Calculated properties

a 4-atom Ni cluster on Ir(111), lowest flat-lying form by r²SCAN+rVV10 → shortest Ni-Ni distance within the cluster 2.40 Å, shortest distance to a surface Ir atom 2.41 Å, net Bader charge on the cluster 0.85 e, net Hirshfeld spin moment on the cluster 3.3 μB, adhesion energy against the free cluster frozen in this shape (positive if bound) 10.55 eV